formula, system, method, p-projected spin magnetization within the atom's PAW sphere [electrons]
alpha-aluminium oxide, "substitutional Sc impurity at the Al site, charge +1, spin 1/2, about C1 symmetry, nucleus: O with 3 Al at 1.85 to 1.95 Å and 1 Sc at 2.04 Å, 2.49 Å from the atom with the most spin", HSE06, 0.046